Simulation summary

We ran r2SCAN on HSE06 geometries on Zn substituting for Al paired with C substituting for O in α-alumina in R-3c (charge +2, spin 1/2, about C1 symmetry, nucleus: O with 4 Al at 1.84 to 1.97 Å, 2.62 Å from the atom with the most spin) (remark: in a test radical the isotropic part was over 25% off the all-electron value) and found that its a_iso(¹⁷O) is -12.1 MHz and its A_dip(¹⁷O) (A∥ = A_iso + 2A_dip) is -5.10 MHz. When La on Hf's site next to Zr on Hf's site in HfO2 in Pca21 (charge 0, spin 1/2, about C1 symmetry, nucleus: O with 1 O at 2.08 Å and 4 Hf at 2.19 to 2.32 Å, 2.08 Å from the atom with the most spin) is calculated with HSE (remark: a lower, rearranged state exists; the electron may be partly the host's own), the a_iso(¹⁷O) is -70.9 MHz, the A_dip(¹⁷O) (A∥ = A_iso + 2A_dip) is -64.6 MHz, the nuclear quadrupole coupling constant of ¹⁷O is -6.29 MHz, the nuclear quadrupole coupling asymmetry η is 0.25, the Voronoi atomic spin population ρ is 0.393 electrons and the l = 0 projected spin population in the atom's PAW sphere is 0.011 electrons. We ran DD-PBE0 on HSE06 geometries on N substituting for O paired with C substituting for O in m-zirconia (charge +2, spin 1/2, on the O site with 3 Zr at a mean 2.09 Å and the O site with 3 Zr at a mean 2.09 Å, about C1 symmetry, nucleus: O with 3 Zr at 2.08 to 2.18 Å, 2.64 Å from the atom with the most spin) and found that its a_iso(¹⁷O) is -1.18 MHz, its A_dip(¹⁷O) (A∥ = A_iso + 2A_dip) is -2.36 MHz, its nuclear quadrupole coupling constant of ¹⁷O is 0.74 MHz and its Voronoi atomic spin population ρ is 0.018 electrons.